Computed values

Formula & Space group & System & Method & Remark & Result \\
\hline
FeS & P63mc & - & DFT-r2SCAN & doubtful & density of states within about 0.2 eV of the Fermi level 0.953 states/eV per atom; mean Fermi velocity 2.977 10⁵ m/s \\
GePd$_3$Pt$_3$Si$_2$ & #174 & using the Pd$_3$Ni$_3$GeSi$_2$ cell parameters & WC & - & density of states within about 0.2 eV of the Fermi level 0.160 states/eV per atom \\
Hg$_2$SSe & #166 & - & DFT-PBE & - & density of states within about 0.2 eV of the Fermi level 0.479 states/eV per atom; mean Fermi velocity 4.919 10⁵ m/s \\
C$_3$Nb$_2$Ta & #139 & - & DFT-PBE & - & density of states within about 0.2 eV of the Fermi level 0.306 states/eV per atom \\
Al$_2$CoNi & #25 & uniaxial ε_[001] = +1%, ε$_⊥$ = 0 & DFT-PBE & - & density of states within about 0.2 eV of the Fermi level 0.635 states/eV per atom; mean Fermi velocity 3.064 10⁵ m/s; energy relative to the unstrained cell 0.981 meV/atom; uniaxial stress, positive in tension 2.597 GPa \\
HgSeSnTe & - & 2D sheet & DFT (LDA) & doubtful: the k-mesh, or the interpolation on it, may be too coarse & density of states within about 0.2 eV of the Fermi level 0.396 states/eV per atom \\
CCrSiTi & #160 & -4.5% strain applied along the [0001] axis & DFT-PBEsol & - & density of states within about 0.2 eV of the Fermi level 0.797 states/eV per atom; mean Fermi velocity 2.341 10⁵ m/s; energy relative to the unstrained cell 16.21 meV/atom; uniaxial stress, positive in tension -9.636 GPa \\
Li2OsFeN6 & R-3 & - & optB86b-vdW & - & density of states within about 0.2 eV of the Fermi level 0.620 states/eV per atom; largest spin moment on one atom 1.072 μB \\
O$_6$RuSr$_2$Ta & #123 & biaxially strained by -0.8% in the (001) plane & DFT-r2SCAN & - & density of states within about 0.2 eV of the Fermi level 0.177 states/eV per atom; spin polarisation near the Fermi level -81.36 %; largest spin moment on one atom 0.814 μB; energy relative to the unstrained cell 2.630 meV/atom; mean in-plane stress, positive in tension -3.857 GPa \\
MoNbPt$_6$ & #187 & +2% strain applied along the [0001] axis & DFT-PBEsol & - & density of states within about 0.2 eV of the Fermi level 0.555 states/eV per atom; energy relative to the unstrained cell 6.244 meV/atom; uniaxial stress, positive in tension 6.728 GPa \\
Sn3Ge3Si2 & P3m1 & +1% biaxial strain in the (11-20) plane & DFT-PBE & - & density of states within about 0.2 eV of the Fermi level 0.067 states/eV per atom \\
CoFe$_2$Pt & #47 & - & PW91 & - & density of states within about 0.2 eV of the Fermi level 1.063 states/eV per atom; mean Fermi velocity 2.972 10⁵ m/s; spin polarisation near the Fermi level -53.80 %; largest spin moment on one atom 2.693 μB \\